## Sr2MgAu3Al4 (P-4m2), neutral Al vacancy (site 2 of 3), 30-atom cell, from the pure elements
mBEEF results
remark: doubtful: it includes the strain energy of another functional's geometry
defect formation energy: 1.72 eV

## Nb2CP (P6_3/mmc), neutral C monovacancy, 32-atom supercell, referenced to the pure elements
PET-OMat-S (machine-learned potential) results
defect formation energy: 1.04 eV